Task: estimate the r2SCAN+rVV10 result for polar orthorhombic Hf₀.₇₅Zr₀.₂₅O₂ (space group 29) with cation-site Ba at 6.25% and compensating O vacancies on 3.12% of the O sublattice (fully relaxed Hf₂₃Zr₇Ba₂O₆₂ supercell, one special quasi-random structure) (remark: not checked against measurements).
Answer: mean optical permittivity 4.75

Task: estimate the r2SCAN result for polar orthorhombic (Pca21) ZrO2 with Y on 6.25% of the cation sites and V on 6.25% of the cation sites (stress-free, one quasi-random Zr28Y2V2O64 cell) (remark: not checked against measurements; the polar phase is strongly distorted).
Answer: mean optical permittivity 5.10

Task: estimate the PBEsol result for monoclinic (P21/c) HfO2 with Y on 6.25% of the cation sites and V on 6.25% of the cation sites (stress-free, one quasi-random Hf28Y2V2O64 cell) (remark: not checked against measurements).
Answer: mean optical permittivity 5.22

Q: What does LDA give for charge-compensated Ba-doped tetragonal HfO₂ (P42/nmc) with Ba on 6.25% of cation sites and vacancies on 3.12% of O sites (epitaxially strained to the (001) plane of the polar phase at -2% biaxial strain, in its own lowest-energy orientation, single Hf₃₀Ba₂O₆₂ SQS) (remark: not checked against measurements; the tetragonal cell is distorted, and is tetragonal only on average)?
A: The mean optical permittivity is 5.11.

Q: What does LDA give for polar orthorhombic (Pca21) ZrO₂ with Zn on 6.25% of the cation sites and W on 6.25% of the cation sites (fully relaxed Zr₂₈Zn₂W₂O₆₄ supercell, one special quasi-random structure) (remark: not checked against measurements)?
A: The mean optical permittivity is 5.65.

Task: estimate the HSE06 result for charge-compensated Ho-doped tetragonal HfO₂ (P42/nmc) with Ho on 6.25% of cation sites and vacancies on 1.56% of O sites (fully relaxed Hf₃₀Ho₂O₆₃ supercell, one special quasi-random structure) (remark: not checked against measurements; the tetragonal cell is distorted, and is tetragonal only on average).
Answer: mean optical permittivity 4.39

Q: What does HSE06 give for polar orthorhombic (Pca21) ZrO₂ with Ge on 6.25% of the cation sites and Ti on 6.25% of the cation sites (fully relaxed Zr₂₈Ge₂Ti₂O₆₄ supercell, one special quasi-random structure) (remark: not checked against measurements; the polar phase is strongly distorted)?
A: The mean optical permittivity is 4.65.

Task: estimate the r2SCAN result for monoclinic (P21/c) Hf0.5Zr0.5O2 with Al on 6.25% of the cation sites and P on 6.25% of the cation sites (stress-free, one quasi-random Hf14Zr14Al2P2O64 cell) (remark: not checked against measurements; a more distorted form of the stress-free monoclinic phase is lower).
Answer: mean optical permittivity 4.46

Task: estimate the PBEsol result for La-doped monoclinic Hf₀.₂₅Zr₀.₇₅O₂ (P21/c) with La on 6.25% of cation sites and charge-compensating vacancies on 1.56% of O sites (fully relaxed Zr₂₃Hf₇La₂O₆₃ supercell, one special quasi-random structure) (remark: not checked against measurements).
Answer: mean optical permittivity 5.20

Q: What does LDA give for (Ba, Mo)-codoped t-HfO₂ (P42/nmc) with dopants on 3.12% and 3.12% of cation sites, respectively (fully relaxed Hf₃₀BaMoO₆₄ supercell, one special quasi-random structure) (remark: not checked against measurements; the tetragonal cell is distorted, and is tetragonal only on average)?
A: The mean optical permittivity is 5.26.

Task: estimate the LDA result for Y-W co-doped m-HfO₂ (P21/c), 6.25 cat% Y and 3.12 cat% W (fully relaxed Hf₂₉Y₂WO₆₄ supercell, one special quasi-random structure) (remark: not checked against measurements).
Answer: mean optical permittivity 5.05

Q: What does PBEsol give for layer-doped t-HfO₂ (P42/nmc, Y cation fraction 12.5%, adjacent cation planes parallel to the polar phase's ac plane filled in succession, charge compensated by vacancies on 3.12% of the O sublattice) (supercell of Hf₂₈Y₄O₆₂, σij = 0 for all components) (remark: not checked against measurements; the tetragonal cell is distorted, and is tetragonal only on average)?
A: The mean optical permittivity is 5.01.

Task: estimate the HSE06 result for Sc-Mo co-doped m-Hf₀.₅Zr₀.₅O₂ (P21/c), 12.5 cat% Sc and 6.25 cat% Mo (fully relaxed Hf₁₃Zr₁₃Sc₄Mo₂O₆₄ supercell, one special quasi-random structure) (remark: not checked against measurements).
Answer: mean optical permittivity 4.53

Q: What does HSE06 give for Ta- and N-doped o-Hf₀.₅Zr₀.₅O₂ (Pca2₁), Ta on 12.5% of cation sites and N on 6.25% of anion sites (fully relaxed Hf₁₄Zr₁₄Ta₄O₆₀N₄ supercell, one special quasi-random structure) (remark: not checked against measurements)?
A: The mean optical permittivity is 4.85.

Q: What does PBEsol give for charge-compensated Li-doped tetragonal Hf₀.₅Zr₀.₅O₂ (P42/nmc) with Li on 6.25% of cation sites and vacancies on 4.69% of O sites (fully relaxed Hf₁₅Zr₁₅Li₂O₆₁ supercell, one special quasi-random structure) (remark: not checked against measurements; the tetragonal cell is distorted, and is tetragonal only on average; the cell is held, and may deform if free; nearer to cubic than to tetragonal)?
A: The mean optical permittivity is 5.13.

Q: What does r2SCAN+rVV10 give for monoclinic (P21/c) HfO2 with Al on 3.12% of the cation sites and P on 3.12% of the cation sites (stress-free, one quasi-random Hf30AlPO64 cell) (remark: not checked against measurements)?
A: The mean optical permittivity is 4.48.

Q: What does PBEsol give for polar orthorhombic (Pca21) ZrO2 with Ga on 9.38% of the cation sites and V on 9.38% of the cation sites (stress-free, one quasi-random Zr26Ga3V3O64 cell) (remark: not checked against measurements)?
A: The mean optical permittivity is 5.75.

Q: What does PBEsol give for Gd-doped monoclinic Hf₀.₂₅Zr₀.₇₅O₂ (P21/c) with Gd on 6.25% of cation sites and charge-compensating vacancies on 1.56% of O sites (fully relaxed Zr₂₃Hf₇Gd₂O₆₃ supercell, one special quasi-random structure) (remark: not checked against measurements)?
A: The mean optical permittivity is 5.13.

Task: estimate the HSE06 result for Gd,Si-codoped m-Hf₀.₅Zr₀.₅O₂ (P21/c), 12.5% Gd and 6.25% Si per cation site, compensating V_O on 3.12% of O sites (fully relaxed Hf₁₃Zr₁₃Gd₄Si₂O₆₂ supercell, one special quasi-random structure) (remark: not checked against measurements).
Answer: mean optical permittivity 4.16

Task: estimate the r2SCAN+rVV10 result for Ca-W co-doped m-Hf₀.₅Zr₀.₅O₂ (P21/c), 3.12 cat% Ca and 3.12 cat% W (fully relaxed Hf₁₅Zr₁₅CaWO₆₄ supercell, one special quasi-random structure) (remark: not checked against measurements).
Answer: mean optical permittivity 4.79

Task: estimate the r2SCAN result for (Mg, Nb)-codoped t-HfO₂ (P42/nmc) with dopants on 3.12% and 6.25% of cation sites, respectively (fully relaxed Hf₂₉Nb₂MgO₆₄ supercell, one special quasi-random structure) (remark: not checked against measurements; the tetragonal cell is distorted, and is tetragonal only on average; the cell is held, and may deform if free).
Answer: mean optical permittivity 4.72

Task: estimate the PBEsol result for La- and H-doped o-ZrO₂ (Pca2₁), La on 3.12% of cation sites and H on 1.56% of anion sites (fully relaxed Zr₃₁LaO₆₃H supercell, one special quasi-random structure) (remark: not checked against measurements).
Answer: mean optical permittivity 5.51

Task: estimate the HSE06 result for polar orthorhombic (Pca21) Hf₀.₅Zr₀.₅O₂ with Zn on 3.12% of the cation sites and W on 3.12% of the cation sites (fully relaxed Hf₁₅Zr₁₅ZnWO₆₄ supercell, one special quasi-random structure) (remark: not checked against measurements).
Answer: mean optical permittivity 4.59

Task: estimate the r2SCAN+rVV10 result for Al-V co-doped m-ZrO₂ (P21/c), 3.12 cat% Al and 3.12 cat% V (fully relaxed Zr₃₀AlVO₆₄ supercell, one special quasi-random structure) (remark: not checked against measurements).
Answer: mean optical permittivity 4.93

Task: estimate the HSE06 result for tetragonal (P42/nmc) ZrO₂ co-doped with La on 3.12% and Sc on 3.12% of the cation sites, with compensating vacancies on 1.56% of the O sites (fully relaxed Zr₃₀LaScO₆₃ supercell, one special quasi-random structure) (remark: not checked against measurements; the tetragonal cell is distorted, and is tetragonal only on average).
Answer: mean optical permittivity 4.65

Task: estimate the r2SCAN result for tetragonal (P42/nmc) HfO2 with Sc on 9.38% of the cation sites and V on 9.38% of the cation sites (stress-free, one quasi-random Hf26Sc3V3O64 cell) (remark: not checked against measurements; the tetragonal cell is distorted, and is tetragonal only on average; the cell is held, and may deform if free).
Answer: mean optical permittivity 4.92

Q: What does r2SCAN+rVV10 give for polar orthorhombic (Pca21) ZrO₂ with Ba on 6.25% of the cation sites and Ta on 12.5% of the cation sites (fully relaxed Zr₂₆Ta₄Ba₂O₆₄ supercell, one special quasi-random structure) (remark: not checked against measurements)?
A: The mean optical permittivity is 5.13.

Q: What does LDA give for monoclinic (P21/c) Hf0.5Zr0.5O2 with La on 3.12% of the cation sites and H on 1.56% of the anion sites (stress-free, one quasi-random Zr16Hf15LaO63H cell) (remark: not checked against measurements)?
A: The mean optical permittivity is 5.16.

Q: What does LDA give for Gd,Si-codoped m-Hf₀.₅Zr₀.₅O₂ (P21/c), 6.25% Gd and 3.12% Si per cation site, compensating V_O on 1.56% of O sites (fully relaxed Zr₁₅Hf₁₄Gd₂SiO₆₃ supercell, one special quasi-random structure) (remark: not checked against measurements)?
A: The mean optical permittivity is 5.00.

Task: estimate the LDA result for (Sc, W)-codoped t-ZrO₂ (P42/nmc) with dopants on 12.5% and 6.25% of cation sites, respectively (fully relaxed Zr₂₆Sc₄W₂O₆₄ supercell, one special quasi-random structure) (remark: not checked against measurements).
Answer: mean optical permittivity 5.62

Task: estimate the r2SCAN+rVV10 result for Al-W co-doped m-HfO₂ (P21/c), 6.25 cat% Al and 3.12 cat% W (fully relaxed Hf₂₉Al₂WO₆₄ supercell, one special quasi-random structure) (remark: not checked against measurements).
Answer: mean optical permittivity 4.59

Q: What does PBEsol give for polar orthorhombic (Pca21) ZrO₂ with Y on 6.25% of the cation sites and W on 3.12% of the cation sites (fully relaxed Zr₂₉Y₂WO₆₄ supercell, one special quasi-random structure) (remark: not checked against measurements)?
A: The mean optical permittivity is 5.53.